Relaxed structures from a DFT study of these cases:
- atomic O on the Mo/Si-terminated tetragonal MoSi2(110) surface; 1.9 O atoms/nm²
- subsurface interstitial O under the Mo/Si-terminated tetragonal MoSi2(110) surface; 1.9 O atoms/nm²
- inward diffusion of O at the Mo/Si-terminated tetragonal MoSi2(110) surface; 1.9 O atoms/nm²
- outward diffusion of O at the Mo/Si-terminated tetragonal MoSi2(110) surface; 1.9 O atoms/nm²
- the transition state for diffusion of O into the Mo/Si-terminated tetragonal MoSi2(110) surface; 1.9 O atoms/nm²

They can include metastable forms, forms that only their symmetry keeps from distorting, and reference structures, such as a clean host or a free molecule. Many lattices were held, and may come from another functional. Learned potentials proposed many of the starting structures, and made any amorphous part.

A slab (18 Mo, 1 O and 36 Si atoms), relaxed in rev-vdW-DF2 with the first 18 atoms held:
55
Lattice="7.8727 0 0 -3.9298 6.8142 0 0 0 24.9" pbc="T T F"
Si -0.647 1.121 5.5
Mo 1.969 1.136 5.5
Si 4.585 1.15 5.5
Mo -1.965 3.407 5.5
Si 0.651 3.421 5.5
Si 3.292 3.393 5.5
Si -3.283 5.693 5.5
Si -0.642 5.664 5.5
Mo 1.974 5.678 5.5
Mo 0 0 7.773
Si 2.616 0.014 7.773
Si -1.318 2.286 7.773
Si 1.322 2.257 7.773
Mo 3.938 2.271 7.773
Si -2.612 4.529 7.773
Mo 0.004 4.543 7.773
Si 2.62 4.557 7.773
Si 1.327 6.8 7.773
Si -0.649 1.125 10.049
Mo 1.97 1.136 10.039
Si 4.587 1.147 10.046
Mo -1.965 3.407 10.038
Si 0.652 3.418 10.049
Si 3.29 3.396 10.046
Si -3.28 5.689 10.049
Si -0.645 5.666 10.049
Mo 1.973 5.678 10.039
Mo 0 0 12.305
Si 2.618 0.006 12.323
Si -1.317 2.283 12.325
Si 1.317 2.263 12.323
Mo 3.94 2.272 12.307
Mo -0.001 4.54 12.312
Si 2.625 4.55 12.317
Si 5.259 4.53 12.325
Si 1.323 6.807 12.317
Mo 1.991 5.688 14.542
Si -0.638 1.116 14.599
Mo 1.957 1.129 14.564
Si 4.58 1.147 14.6
Mo -1.951 3.415 14.615
Si 0.667 3.428 14.615
Si 3.287 3.389 14.601
Si -3.283 5.703 14.6
Si -0.628 5.674 14.615
Mo 3.875 2.234 16.73
Si 2.584 4.538 16.833
Mo 0.022 4.553 16.767
Si 1.292 6.778 16.833
Mo 3.905 6.792 16.792
Si 2.578 0.011 16.882
Si 1.301 2.227 16.882
Si 6.522 2.228 16.883
Si 5.195 4.528 16.883
O -1.58 3.629 18.032

A slab (18 Mo, 1 O and 36 Si atoms), relaxed in rev-vdW-DF2 with the first 18 atoms held:
55
Lattice="7.8727 0 0 -3.9298 6.8142 0 0 0 24.9" pbc="T T F"
Si -0.647 1.121 5.5
Mo 1.969 1.136 5.5
Si 4.585 1.15 5.5
Mo -1.965 3.407 5.5
Si 0.651 3.421 5.5
Si 3.292 3.393 5.5
Si -3.283 5.693 5.5
Si -0.642 5.664 5.5
Mo 1.974 5.678 5.5
Mo 0 0 7.773
Si 2.616 0.014 7.773
Si -1.318 2.286 7.773
Si 1.322 2.257 7.773
Mo 3.938 2.271 7.773
Si -2.612 4.529 7.773
Mo 0.004 4.543 7.773
Si 2.62 4.557 7.773
Si 1.327 6.8 7.773
Mo 1.969 1.135 10.036
Si 4.586 1.147 10.049
Mo -1.964 3.409 10.037
Si 0.653 3.419 10.049
Si 3.289 3.398 10.05
Si -0.645 5.668 10.048
Mo 1.972 5.677 10.036
Si 4.591 5.688 10.046
Si -0.649 1.124 10.051
Si 2.619 0.006 12.321
Si 1.318 2.264 12.313
Mo 3.936 2.27 12.302
Si 6.554 2.283 12.323
Si -2.618 4.538 12.321
Mo 0.008 4.545 12.309
Si 2.625 4.552 12.332
Si 1.326 6.803 12.32
Mo 3.939 6.813 12.303
Mo 1.965 1.131 14.545
Si 4.589 1.128 14.593
Si 7.219 1.13 14.575
Si 0.655 3.423 14.607
Si 3.3 3.398 14.621
Mo 5.9 3.414 14.551
Si -3.273 5.693 14.639
Si -0.643 5.658 14.616
Mo 1.984 5.673 14.592
Mo 3.939 2.215 16.718
Mo 0.038 0.065 16.771
Si 1.329 2.217 16.848
Si -1.289 2.262 16.805
Mo -0.009 4.513 16.773
Si -1.31 6.808 16.848
Si 2.516 4.41 16.936
Si 1.293 6.752 16.909
Si 5.291 4.39 17.011
O 3.835 5.143 17.918

A slab (18 Mo, 1 O and 36 Si atoms), relaxed in rev-vdW-DF2 with the first 18 atoms held:
55
Lattice="7.8727 0 0 -3.9298 6.8142 0 0 0 24.9" pbc="T T F"
Si -0.647 1.121 5.5
Mo 1.969 1.136 5.5
Si 4.585 1.15 5.5
Mo -1.965 3.407 5.5
Si 0.651 3.421 5.5
Si 3.292 3.393 5.5
Si -3.283 5.693 5.5
Si -0.642 5.664 5.5
Mo 1.974 5.678 5.5
Mo 0 0 7.773
Si 2.616 0.014 7.773
Si -1.318 2.286 7.773
Si 1.322 2.257 7.773
Mo 3.938 2.271 7.773
Si -2.612 4.529 7.773
Mo 0.004 4.543 7.773
Si 2.62 4.557 7.773
Si 1.327 6.8 7.773
Si -0.648 1.124 10.048
Mo 1.969 1.136 10.038
Si 4.587 1.147 10.048
Mo -1.964 3.408 10.039
Si 0.653 3.419 10.047
Si 3.291 3.396 10.049
Si -3.282 5.689 10.048
Si -0.644 5.667 10.047
Mo 1.973 5.677 10.039
Si 2.619 0.01 12.317
Mo 7.87 0.001 12.308
Si 1.32 2.261 12.317
Mo 3.942 2.271 12.308
Si 6.555 2.279 12.318
Si -2.615 4.535 12.325
Mo 0.005 4.543 12.313
Si 2.624 4.551 12.325
Si 1.326 6.807 12.317
Si -0.65 1.132 14.62
Mo 1.969 1.136 14.552
Si 4.589 1.139 14.62
Si 0.645 3.414 14.598
Si 3.293 3.38 14.61
Mo 5.895 3.415 14.578
Si -3.283 5.705 14.61
Si -0.635 5.671 14.598
Mo 1.987 5.671 14.578
Mo 0.005 4.542 16.746
Mo 0.025 0.018 16.768
Mo 3.915 2.252 16.768
Si 2.434 4.47 16.815
Si -2.425 4.613 16.816
Si 2.637 0.057 16.876
Si 1.302 2.213 16.876
Si -1.322 2.301 16.907
Si 1.331 6.783 16.909
O 3.94 4.549 17.739

A slab (18 Mo, 1 O and 36 Si atoms), relaxed in rev-vdW-DF2 with the first 18 atoms held:
55
Lattice="7.8727 0 0 -3.9298 6.8142 0 0 0 24.9" pbc="T T F"
Si -0.647 1.121 5.5
Mo 1.969 1.136 5.5
Si 4.585 1.15 5.5
Mo -1.965 3.407 5.5
Si 0.651 3.421 5.5
Si 3.292 3.393 5.5
Si -3.283 5.693 5.5
Si -0.642 5.664 5.5
Mo 1.974 5.678 5.5
Mo 0 0 7.773
Si 2.616 0.014 7.773
Si -1.318 2.286 7.773
Si 1.322 2.257 7.773
Mo 3.938 2.271 7.773
Si -2.612 4.529 7.773
Mo 0.004 4.543 7.773
Si 2.62 4.557 7.773
Si 1.327 6.8 7.773
Mo 1.974 1.139 10.04
Si -0.665 1.152 10.005
Mo -1.965 3.407 10.047
Si -3.265 5.662 10.005
Mo 1.968 5.675 10.04
Si 4.583 1.147 10.066
Si 0.654 3.422 10.066
Si 3.289 3.392 10.066
Si -0.641 5.667 10.066
Mo 0 0 12.103
Si 5.245 0.003 12.346
Si 1.313 2.276 12.346
Si 2.63 4.539 12.346
Si -1.303 6.811 12.346
Si -1.308 2.268 12.353
Mo 3.922 2.262 12.361
Si -2.622 4.546 12.353
Mo 0.02 4.552 12.361
O 0 0 14.118
Mo -1.965 3.407 14.635
Mo 1.953 1.126 14.666
Si 4.575 1.14 14.661
Si 0.664 3.425 14.661
Si 3.278 3.388 14.661
Si -0.632 5.673 14.661
Mo 1.989 5.687 14.667
Si -0.734 1.271 15.176
Si -3.196 5.542 15.176
Mo 3.915 2.257 16.812
Mo 0.027 4.556 16.812
Si 2.648 0.022 17.02
Si 1.345 2.28 17.02
Si 2.596 4.533 17.02
Si 1.294 6.791 17.02
Mo 7.872 -0.001 17.126
Si -1.361 2.359 17.323
Si 5.303 4.454 17.323

A slab (18 Mo, 1 O and 36 Si atoms), relaxed in rev-vdW-DF2 with the first 18 atoms held:
55
Lattice="7.8727 0 0 -3.9298 6.8142 0 0 0 24.9" pbc="T T F"
Si -0.647 1.121 5.5
Mo 1.969 1.136 5.5
Si 4.585 1.15 5.5
Mo -1.965 3.407 5.5
Si 0.651 3.421 5.5
Si 3.292 3.393 5.5
Si -3.283 5.693 5.5
Si -0.642 5.664 5.5
Mo 1.974 5.678 5.5
Mo 0 0 7.773
Si 2.616 0.014 7.773
Si -1.318 2.286 7.773
Si 1.322 2.257 7.773
Mo 3.938 2.271 7.773
Si -2.612 4.529 7.773
Mo 0.004 4.543 7.773
Si 2.62 4.557 7.773
Si 1.327 6.8 7.773
Mo 1.964 1.141 10.029
Si 4.587 1.152 10.047
Si 3.286 3.404 10.042
Mo 5.903 3.408 10.04
Si -0.638 5.648 10.022
Mo 1.973 5.68 10.037
Si -0.647 1.123 10.06
Si 0.654 3.404 10.061
Si 4.582 5.693 10.059
Si -1.271 6.793 12.214
Mo 7.864 0.002 12.33
Mo 3.932 2.306 12.285
Si 6.534 2.276 12.335
Mo 0.019 4.493 12.275
Si 2.614 4.543 12.335
Si -2.614 4.575 12.34
Si 1.319 6.797 12.325
Si 1.307 2.229 12.366
O 3.058 0.017 14.035
Si 4.579 1.144 14.584
Si 3.217 3.367 14.633
Mo 5.787 3.413 14.579
Mo 1.95 5.647 14.59
Si 7.094 1.136 14.67
Si 0.619 3.388 14.677
Si -0.633 5.334 14.721
Si 4.452 5.677 14.692
Mo 1.666 1.229 14.802
Mo 3.831 2.225 16.762
Si 6.409 2.291 16.926
Si 5.133 4.467 16.95
Mo -0.116 4.56 16.868
Si 1.182 6.786 16.876
Mo 3.77 6.794 16.86
Si 2.458 0.008 17.009
Si 2.499 4.543 16.95
Si 1.198 2.251 17.081

A slab (18 Mo, 1 O and 36 Si atoms), relaxed in rev-vdW-DF2 with the first 18 atoms held:
55
Lattice="7.8727 0 0 -3.9298 6.8142 0 0 0 24.9" pbc="T T F"
Si -0.647 1.121 5.5
Mo 1.969 1.136 5.5
Si 4.585 1.15 5.5
Mo -1.965 3.407 5.5
Si 0.651 3.421 5.5
Si 3.292 3.393 5.5
Si -3.283 5.693 5.5
Si -0.642 5.664 5.5
Mo 1.974 5.678 5.5
Mo 0 0 7.773
Si 2.616 0.014 7.773
Si -1.318 2.286 7.773
Si 1.322 2.257 7.773
Mo 3.938 2.271 7.773
Si -2.612 4.529 7.773
Mo 0.004 4.543 7.773
Si 2.62 4.557 7.773
Si 1.327 6.8 7.773
Mo 1.98 1.148 10.039
Mo -1.955 3.389 10.015
Si -3.271 5.671 10.042
Mo 1.958 5.676 10.039
Si -0.641 1.111 10.054
Si 4.588 1.145 10.055
Si 0.655 3.417 10.055
Si 3.285 3.397 10.05
Si -0.642 5.672 10.05
Si 2.604 0.012 12.34
Si 1.4 2.322 12.346
Mo 3.926 2.283 12.33
Si -1.503 2.605 12.278
Mo 0 4.56 12.329
Si 2.628 4.567 12.34
Mo -3.857 6.688 12.262
Si 1.231 6.765 12.346
Si -2.658 4.608 12.433
O -0.819 1.418 13.157
Mo 1.976 1.182 14.599
Mo 1.929 5.695 14.599
Si 4.564 1.22 14.673
Si 3.244 3.444 14.684
Mo -2.047 3.548 14.74
Si 0.6 3.475 14.673
Si -0.664 5.731 14.684
Si -3.347 5.802 14.666
Si -0.755 1.308 14.884
Mo -0.047 0.081 16.839
Si 5.228 0.037 16.918
Si 2.572 0.1 16.936
Si 1.292 2.307 16.918
Mo 3.877 2.335 16.853
Si -2.667 4.625 16.948
Mo -0.021 4.627 16.853
Si 2.568 4.638 16.936
Si -1.404 2.434 17.094

A slab (18 Mo, 1 O and 36 Si atoms), relaxed in rev-vdW-DF2 with the first 18 atoms held:
55
Lattice="7.8727 0 0 -3.9298 6.8142 0 0 0 24.9" pbc="T T F"
Si -0.647 1.121 5.5
Mo 1.969 1.136 5.5
Si 4.585 1.15 5.5
Mo -1.965 3.407 5.5
Si 0.651 3.421 5.5
Si 3.292 3.393 5.5
Si -3.283 5.693 5.5
Si -0.642 5.664 5.5
Mo 1.974 5.678 5.5
Mo 0 0 7.773
Si 2.616 0.014 7.773
Si -1.318 2.286 7.773
Si 1.322 2.257 7.773
Mo 3.938 2.271 7.773
Si -2.612 4.529 7.773
Mo 0.004 4.543 7.773
Si 2.62 4.557 7.773
Si 1.327 6.8 7.773
Si -0.65 1.127 10.042
Mo 1.972 1.137 10.042
Si 4.586 1.148 10.047
Mo -1.964 3.407 10.045
Si 0.655 3.419 10.045
Si 3.292 3.395 10.049
Si -0.644 5.666 10.044
Mo 1.972 5.677 10.041
Si 4.591 5.688 10.048
Mo 0 0.004 12.303
Si 2.617 0.011 12.311
Si -1.314 2.281 12.334
Si 1.318 2.261 12.322
Mo 3.945 2.272 12.316
Mo 0 4.538 12.315
Si 2.628 4.547 12.317
Si 5.264 4.517 12.33
Si 1.324 6.811 12.313
Si -3.288 5.708 14.516
Mo 1.979 5.677 14.539
Mo 1.958 1.135 14.565
Si 4.589 1.143 14.63
Si 7.214 1.121 14.627
Si 0.652 3.406 14.596
Si 3.285 3.389 14.632
Si -0.625 5.709 14.576
Mo 5.884 3.427 14.654
Mo -0.095 4.542 16.677
O -2.288 4.581 16.663
Mo -3.853 6.682 16.749
Mo 3.927 2.282 16.799
Si 2.455 4.513 16.826
Si 1.315 2.213 16.895
Si 1.341 6.746 16.852
Si 2.703 0.106 16.968
Si 6.627 2.116 16.969
Si 4.547 4.438 18.069

A slab (18 Mo, 1 O and 36 Si atoms), relaxed in rev-vdW-DF2 with the first 18 atoms held:
55
Lattice="7.8727 0 0 -3.9298 6.8142 0 0 0 24.9" pbc="T T F"
Si -0.647 1.121 5.5
Mo 1.969 1.136 5.5
Si 4.585 1.15 5.5
Mo -1.965 3.407 5.5
Si 0.651 3.421 5.5
Si 3.292 3.393 5.5
Si -3.283 5.693 5.5
Si -0.642 5.664 5.5
Mo 1.974 5.678 5.5
Mo 0 0 7.773
Si 2.616 0.014 7.773
Si -1.318 2.286 7.773
Si 1.322 2.257 7.773
Mo 3.938 2.271 7.773
Si -2.612 4.529 7.773
Mo 0.004 4.543 7.773
Si 2.62 4.557 7.773
Si 1.327 6.8 7.773
Mo 1.965 1.14 10.021
Si 0.662 3.399 10.033
Si 3.296 3.393 10.047
Si -3.282 5.71 10.028
Si -0.648 5.669 10.032
Mo 1.978 5.687 10.037
Si 4.592 1.149 10.059
Si 7.217 1.116 10.069
Mo 5.902 3.41 10.069
Mo 0.112 4.515 12.189
Si 5.116 4.552 12.245
Si 2.629 0.1 12.251
Si 1.285 2.245 12.344
Mo 3.951 2.286 12.345
Mo 3.931 6.763 12.347
Si 6.564 2.219 12.377
Si 2.584 4.516 12.362
Si 1.302 6.789 12.352
O -1.478 4.65 13.502
Mo 1.89 1.037 14.594
Mo 1.821 5.591 14.592
Si 4.49 1.068 14.657
Si 7.119 1.051 14.699
Si 0.574 3.305 14.654
Si 3.181 3.33 14.655
Mo 5.735 3.195 14.813
Si 4.369 5.647 14.784
Si -0.747 5.725 14.77
Mo 3.794 2.195 16.831
Mo -0.134 4.46 16.773
Si 1.183 2.174 16.913
Si 2.457 4.502 16.92
Si 1.177 6.692 16.945
Mo 3.792 6.751 16.878
Si 5.129 4.44 17.034
Si -1.485 6.796 16.999
Si 6.405 2.205 17.053
